At the PET-OMat-S (machine-learned potential) level, TaFePtNi [P4mm] shows a frequency of the lowest Γ-point optical mode (negative values denote imaginary frequencies) of 93.52 cm⁻¹.
According to PET-OMAD-S+D3(BJ) (machine-learned potential), Sc2SeTe2 [R3m] has a frequency of the lowest Γ-point optical mode (negative values denote imaginary frequencies) of 68.16 cm⁻¹.
According to DFT-PBE, Zn5C2Te [P-62m] (-2% biaxial strain in the (0001) plane) has a frequency of the lowest Γ-point optical mode (negative values denote imaginary frequencies) of 44.22 cm⁻¹.
At the DFT-PBE level, TiCoAl [P3m1] shows a frequency of the lowest Γ-point optical mode (negative values denote imaginary frequencies) of 89.80 cm⁻¹.